Calculated properties

Q: What does optB88-vdW give for a (10-11) slab of BaCa2P2 [#164] (film thickness 10.8 Å)?
A: The VBM depth below vacuum is 3.31 eV.

Task: estimate the GGA-PBEsol result for a (100)-oriented film of Au4Cu5Zn (roughly 13 angstroms thick, using the ordered phase's crystallographic axes, outermost gold atoms replaced by silver).
Answer: work function Φ 4.43 eV

Task: estimate the PET-OMat-S (machine-learned potential) result for MgAgCl3 [#162].
Answer: bulk elastic modulus 15 GPa

Task: estimate the HSE06 result for MgCu2Zn4 [R-3m].
Answer: near-Fermi-level density of states (DOS, window half-width ≈ 0.2 eV) 0.161 states/eV per atom

Task: estimate the HSE06 result for a neutral Sb vacancy in La10In3Sb3 [P-62m] (32-atom cell).
Answer: near-Fermi-level density of states (DOS, window half-width ≈ 0.4 eV) 0.875 states/eV per atom

Q: What does PBEsol+D3(BJ) give for CuAlSe2 [#84] (remark: doubtful: it includes the strain energy of another functional's geometry)?
A: The ΔE_f is -0.33 eV/atom.

Task: estimate the HSE06+D3(BJ) result for Se18S8I [#5] (dopant pair: middle) (remark: doubtful: it includes the strain energy of another functional's geometry).
Answer: pair interaction energy (negative = attractive) -0.263 eV

Task: estimate the HSE06 result for Ge replacing vanadium in AlVO4 [#12] (1 out of 6).
Answer: calculated gap between the highest occupied and lowest unoccupied levels 2.364 eV, total magnetic moment per cell 1 Bohr magnetons and maximum spin magnetic moment on a single atom 0.711 Bohr magnetons

Task: estimate the HSE06 result for a (010) slab of MnFeGe [#59] (film thickness 3.8 Å).
Answer: maximum spin magnetic moment on a single atom 4.253 Bohr magnetons

Task: estimate the HSE06 result for Mn2Co8AlIn5 [P2/m].
Answer: near-Fermi-level density of states (DOS, window half-width ≈ 0.4 eV) 0.348 states/eV per atom, spin polarization around the Fermi energy -33.22 % and maximum spin magnetic moment on a single atom 4.000 Bohr magnetons

Task: estimate the HSE06 result for neutral O at an interstitial site in Y5Ag2In [#140] (32-atom supercell, elemental reference states) (remark: doubtful: it includes the strain energy of another functional's geometry).
Answer: defect formation energy -6.36 eV

Task: estimate the r²SCAN result for a (100) slab of RhPt8Pd2 [#12] (film thickness 20.3 Å).
Answer: work function Φ 5.01 eV